First-principles data

- (001)-oriented polar orthorhombic Hf0.5Zr0.5O2 (space group Pca2_1) between short-circuited titanium-terminated TiN(111) electrodes, 8 cation planes thick, ordered alloy, rock-salt TiN strained to fit the film, abrupt single-domain model, polarization counted from cubic fluorite, with 1/6 O removed for each outermost cation at its top interface, polarized toward the top interface: LDA on r²SCAN+rVV10 geometries (remark: not checked against measurements; the reference film became distorted at an interface; includes any change in the interface's reconstruction) uncorrected oxygen removal energy at the stoichiometric interface with respect to O2 at 0 K 6.75 eV per O removed
- a shorted capacitor of polar (Pca21) Hf0.5Zr0.5O2 (001) between Si-ended CoSi2(001) electrodes, 8 cation planes thick, ordered alloy, fluorite-type CoSi2 strained to fit the film, abrupt single-domain model, polarization counted from cubic fluorite, with 1 O removed for each outermost cation at its top interface, polarized away from the top interface: PBEsol with a finer k-mesh on r²SCAN+rVV10 geometries (remark: not checked against measurements; the electrode is strained by up to 5.1%; includes any change in the interface's reconstruction) uncorrected oxygen removal energy at the stoichiometric interface with respect to O2 at 0 K 3.72 eV per O removed
- zero-bias MIM junction of FE Hf0.5Zr0.5O2(001) (Pca2_1) with Mo(110) on both sides, 8 cation planes thick, ordered alloy, bcc Mo strained to fit the film, abrupt single-domain model, polarization counted from cubic fluorite, with 1/6 O removed for each outermost cation at its top interface, polarized toward the top interface: RPBE on r²SCAN+rVV10 geometries (remark: not checked against measurements; includes any change in the interface's reconstruction) uncorrected oxygen removal energy at the stoichiometric interface with respect to O2 at 0 K 3.54 eV per O removed
- zero-bias MIM junction of FE Hf0.5Zr0.5O2(111) (Pca2_1) with Ru(0001) on both sides, 6 cation planes thick, ordered alloy, hcp Ru strained to fit the film, abrupt single-domain model, polarization counted from cubic fluorite, with 1/2 O removed for each outermost cation at its top interface, polarized toward the top interface: PBEsol with a finer k-mesh on r²SCAN+rVV10 geometries (remark: not checked against measurements; includes any change in the interface's reconstruction) uncorrected oxygen removal energy at the stoichiometric interface with respect to O2 at 0 K 3.51 eV per O removed
- zero-bias MIM junction of FE Hf0.5Zr0.5O2(001) (Pca2_1) with W(110) on both sides, 8 cation planes thick, ordered alloy, bcc W strained to fit the film, abrupt single-domain model, polarization counted from cubic fluorite, with 1 O removed for each outermost cation at its top interface, polarized away from the top interface: PBEsol with a finer k-mesh on r²SCAN+rVV10 geometries (remark: not checked against measurements; includes any change in the interface's reconstruction) uncorrected oxygen removal energy at the stoichiometric interface with respect to O2 at 0 K 4.25 eV per O removed